r2SCAN run on melt-quenched amorphous InGaZnO₄ (quench rate 3 K/ps), O atom (bonded to 1 In, 1 Ga and 2 Zn; 3.85 Å from the defect) at interstitial H (charge -1; as H on metal; nearest metals Zn at 1.6 Å, Ga at 2.0 Å, Zn at 2.2 Å, Zn at 2.8 Å and Ga at 2.9 Å) (remark: not checked against measurements; a learned potential made the glass; usually not the lowest form at this charge; without the cell's charged background, about 0.2 eV higher per unit of positive charge; with the core hole its sign may differ) finished: O 1s binding energy shift in the initial-state approximation, relative to the O mean in the pristine film = 0.26 eV, initial-state chemical shift of the O 1s XPS binding energy from the same atom's defect-free value = -0.26 eV